Calculated properties

1. YScTe3 (space group P21/m, no. 11), (010) surface, t_film = 4.2 Å: r2SCAN EA 4.29 eV
2. FeCo3Ga2 (space group P4/mmm), (101) surface, 5.4 Å film: HISS theoretical energy band gap 0.00 eV
3. Zr2TiNbN4 (space group P4mm, no. 99), (110) surface, t_film = 8.9 Å: r2SCAN+SOC theoretical energy band gap 0.00 eV
4. YTeBr (space group Pmmn), sheet, 1 layer: r2SCAN+rVV10 EA 3.96 eV
5. MgAu6Zn5 (space group Immm, no. 71): PBEsol atomic volume 15.6 A^3/atom
6. Sn2Ni4SeS5 (space group Cm, no. 8): PBEsol near-Fermi-level density of states (DOS, window half-width ≈ 0.4 eV) 0.556 states/eV per atom, G_Hill 30.76 GPa, E_Hill 80.52 GPa, highest zone-center phonon frequency of the computed cell 343.1 cm⁻¹, alloy formation enthalpy from the P-3m1 parent compounds SnNi2Se3 and SnNi2S3 1.868 meV per atom, Poisson's ratio from the Hill-averaged bulk and shear moduli 0.309
7. SrAu2SiSe4 (space group I222, no. 23), (100) surface, t_film = 13.1 Å: r2SCAN+D4 surface energy γ 0.54 J/m^2
8. Sr3Zn2Sn4 (space group C2/m, no. 12): LDA (remark: doubtful: it includes the strain energy of another functional's geometry) E_form -0.54 eV/atom
9. LaIrRhSnP (space group P4/nmm, no. 129), (100) surface, t_film = 4.1 Å: PBEsol+DMFT largest paramagnetic-state d-shell local moment at long times 0.059 μB, largest instantaneous d-shell magnetic moment 1.192 μB, m*/m_band 1.038
10. Ti3Rh4Ni (space group P4/mmm, no. 123): LDA (remark: doubtful: the average over energy may be far from the value at the Fermi level itself, and can even change the other way) near-Fermi-level density of states (DOS, window half-width ≈ 0.4 eV) 0.956 states/eV per atom
11. C49 TiSi2 (space group Cmcm), Pt substituting for Si (12-fold site), 1 in 20: PBEsol near-Fermi-level density of states (DOS, window half-width ≈ 0.4 eV) 0.366 states/eV per atom
12. Co5Pt2Pd (space group R3m): rMS-RPBEl near-Fermi-level density of states (DOS, window half-width ≈ 0.4 eV) 0.927 states/eV per atom, spin polarization around the Fermi energy -64.06 %, maximum site-projected spin moment 1.967 μB
13. Cs2TlSb (space group Imm2, no. 44), (100) surface, t_film = 9.2 Å: WC surface energy γ 0.29 J/m^2
14. SnGe11Si4 (space group P1, no. 1), V_{Si}× (site 2 of 4), 32-atom simulation cell: HSE06 near-Fermi-level density of states (DOS, window half-width ≈ 0.4 eV) 0.145 states/eV per atom
15. Zr3TiN (space group C2/m, no. 12): r2SCAN E_form -0.81 eV/atom
16. Pt3NiAl4 (space group P4/mmm, no. 123): HSE06 near-Fermi-level density of states (DOS, window half-width ≈ 0.4 eV) 0.306 states/eV per atom
17. β-SrHN, (010) surface, t_film = 9.7 Å: HSEsol (remark: doubtful: it includes the strain energy of another functional's geometry) surface energy γ 0.84 J/m^2
18. IrPTe (space group Pca21), (010) surface, 6.1 Å film: PBEsol EA 4.32 eV
19. MgIrGe (space group P4/nmm, no. 129), (100) surface, t_film = 12.2 Å: r2SCAN near-Fermi-level density of states (DOS, window half-width ≈ 0.2 eV) 0.453 states/eV per atom
20. HfTi7N8 (space group C2/m, no. 12): MACE-MPA-0 (machine-learned potential) compression modulus 250 GPa
21. AlIn3Ge4O14 (space group R-3m): PBEsol conduction-band effective mass 0.21 m_e
22. LuBiO4 (space group P2/c, no. 13), (001) surface, t_film = 5.4 Å: r2SCAN EA 5.97 eV
23. V3Cr3Mn2 (space group Pmmm, no. 47), Sn_{Cr} (next to 2 Cr and 6 V), 1/12 substitution: r2SCAN unit-cell parameter a 4.064 Å, b 4.088 Å, c-axis lattice parameter 5.764 Å, average of the 8 shortest interatomic distances from the doping site 2.608 Å, atomic volume change ΔΩ/Ω0 2.520 %
24. AgMnSnSe4 (space group Imma, no. 74), V_{Se}× (next to 1 Ag, 1 Mn and 2 Sn), 28-atom simulation cell: HISS total spin moment ms of the cell 14.76 μB, maximum site-projected spin moment 4.291 μB
25. MnNiS4 (space group C2/m, no. 12): GAM (remark: doubtful: it includes the strain energy of another functional's geometry) E_form 0.05 eV/atom
26. CdGaSbSe (space group R3m): HSE06 unit-cell parameter a 4.337 Å, c-axis lattice parameter 21.35 Å, mass density 5.485 g/cm³, mean NN distance 2.570 Å, shortest interatomic contact 2.471 Å
27. Ba5Nb4O15 (space group P-3m1, no. 164), Al_{Nb} (3-fold site), 1/4 substitution: PBEsol total spin moment ms of the cell 2 μB, maximum site-projected spin moment 0.561 μB
28. Al7P3As4 (space group P1), Sb substituting for As (site 4 of 4), 1 in 8: r2SCAN theoretical maximum gap around the Fermi energy 1.531 eV, theoretical E_LUMO − E_HOMO 1.531 eV
29. Hg3TeSe2 (space group Cmc21, no. 36): BLYP E_form -0.29 eV/atom
30. CaSnSeO6 (space group P312, no. 149): r2SCAN conduction-band effective mass 0.48 m_e
31. LaLu2AlO6 (space group Pmn21): mBEEF (remark: doubtful) directional harmonic mean hole mass ⟨1/mh*⟩⁻¹ 2.648 m_e
32. SrBe2N2 (space group I4/mcm, no. 140), (100) surface, t_film = 8.4 Å: HSE12 EA 2.31 eV